LaNi5Al2 [I4/mmm] | HSE | calculated band gap: 0.00 eV
InAuSb2 [P-4m2], on the lattice of InGaSb2 | GGA-PBEsol | density of states within about 0.2 eV of the Fermi level: 0.531 states/eV per atom
AgGeSeS2 [C2/m, No. 12], +1.5% biaxial strain in the (001) plane | r2SCAN+SOC | calculated band gap: 0.00 eV
AgPtCuAl [Pmmm, No. 47] | PET-MAD-S 1.6 (machine-learned potential) | highest zone-centre vibration of the computed cell: 268.2 cm⁻¹